Calculated properties

amorphous InGaZnO4 of low density (5.53 g/cm³), O atom (bonded to 1 In and 2 Ga at 1.81 to 2.18 Å), defect-free, quenched sample 5
functional: r²SCAN
remark: such values missed their lab check; a learned potential made the glass; the sign means little, as η is near 1
C_Q (e²qQ/h) of ¹⁷O: -4.08 MHz
EFG asymmetry parameter η: 0.97